Simulation summary

Calculations on tetragonal InTe [I4/mcm] (-2.4% biaxial strain in the (100) plane) with DFT (r2SCAN) yield an E_strain of 6.174 meV/atom and a direction-averaged in-plane stress σ_ip (positive for tension) of -1.275 GPa. With DFT (r2SCAN), we obtain for Al6Co4NiRh [Imm2, no. 44] (-1% [001] uniaxial strain) (remark: doubtful) an E_strain of 1.075 meV/atom and a stress along the uniaxial loading direction (positive for tension) of -2.617 GPa. With DFT (PBEsol), we obtain for HT-GePtTi [Pnma, no. 62] ([001], [100] shear strain component = +4.5%) an E_strain of 8.632 meV/atom and a shear stress component of 3.986 GPa. Calculations on YScIn2N4 [R3m] (+1% biaxial strain in the (0001) plane) with MACE-MPA-0 (machine-learned potential) yield an E_strain of 2.854 meV/atom and a direction-averaged in-plane stress σ_ip (positive for tension) of 3.429 GPa. With MACE-MPA-0 (machine-learned potential), we obtain for BeSn2Te4Zn [C2/m, no. 12] (-3% (001) biaxial strain, out-of-plane dimension fixed) an E_strain of 15.65 meV/atom and a direction-averaged in-plane stress σ_ip (positive for tension) of -3.374 GPa. Calculations on MgO6Zn5 [C222, no. 21] (-1.6% biaxial strain parallel to (010)) with PET-OMAD-S (machine-learned potential) yield an E_strain of 2.036 meV/atom and a direction-averaged in-plane stress σ_ip (positive for tension) of -1.726 GPa. With MEAM (force field), we obtain for Cu9Ni [Cm, no. 8] (-2% [001] uniaxial strain) an E_strain of 1.792 meV/atom and a stress along the uniaxial loading direction (positive for tension) of -2.428 GPa. With rigid-ion Morse (force field), we obtain for nickel orthosilicate spinel (+3% (001) biaxial strain, out-of-plane dimension fixed) an E_strain of 21.89 meV/atom and a direction-averaged in-plane stress σ_ip (positive for tension) of 11.23 GPa. With r2SCAN+rVV10, we obtain for GeAs4STe6 [P-3m1] (+0.5% biaxial strain in the (0001) plane) an E_strain of 0.427 meV/atom and a direction-averaged in-plane stress σ_ip (positive for tension) of 0.523 GPa. Calculations on Pb7Se4SnTe4 [Pm, no. 6] (-0.8% biaxial strain parallel to (010)) with r2SCAN+rVV10 yield an E_strain of 1.090 meV/atom and a direction-averaged in-plane stress σ_ip (positive for tension) of -0.692 GPa. Calculations on H16Na2O12S [P-1, no. 2] (+1.5% biaxial strain parallel to (001)) with r2SCAN+D3(BJ) yield an E_strain of 0.564 meV/atom and a direction-averaged in-plane stress σ_ip (positive for tension) of 0.702 GPa. With DFT (PBEsol), we obtain for GaRh [P2_13, no. 198] (+2% (001) biaxial strain, out-of-plane dimension fixed) an E_strain of 13.38 meV/atom and a direction-averaged in-plane stress σ_ip (positive for tension) of 7.793 GPa. Calculations on AsGa3In2P4 [Cm, no. 8] (+1% [100] uniaxial strain) with DFT (r2SCAN) yield an E_strain of 0.908 meV/atom and a stress along the uniaxial loading direction (positive for tension) of 1.329 GPa. With DFT (r2SCAN), we obtain for AlInPt [P4/nmm, no. 129] (+2.25% [100] uniaxial strain) (remark: doubtful) an E_strain of 3.426 meV/atom. Calculations on Al2As2In3Sb3 [Cm, no. 8] (+1% biaxial strain parallel to (001)) with PET-OMAD-S (machine-learned potential) yield an E_strain of 1.389 meV/atom and a direction-averaged in-plane stress σ_ip (positive for tension) of 0.754 GPa. Calculations on defect chalcopyrite cadmium aluminum selenide (+1.6% biaxial strain parallel to (001)) with DFT (r2SCAN) yield an E_strain of 1.590 meV/atom and a direction-averaged in-plane stress σ_ip (positive for tension) of 0.647 GPa.